Simulation summary

Q: What does r²SCAN+rVV10 give for bulk polar orthorhombic (Pca21) Hf0.5Zr0.5O2 (remark: not checked against measurements)?
A: The volume per cation is 33.46 Å³ and the energy relative to the bulk monoclinic (P21/c) phase is 38.7 meV per cation.

Q: What does r²SCAN+rVV10 give for bulk α-PbO2-type (Pbcn) TiO2 (remark: not checked against measurements)?
A: The volume per cation is 30.44 Å³.